r2SCAN+rVV10 shifted to the HSE06 gap run on K2LiIrCl6 [P-3m1, No. 164] finished: direct-transition absorption onset at α = 1 × 10⁴ cm⁻¹ = 3.74 eV, calculated energy difference ΔE (absorption onset minus band gap) = 0.32 eV, direct-transition absorption onset at α = 10 × 10⁴ cm⁻¹ = 5.49 eV, coefficient of direct absorption for 589 nm light = 0.00 per μm, ideal solar cell efficiency η (thickness L = 0.5 μm, direct absorption) = 0.6 %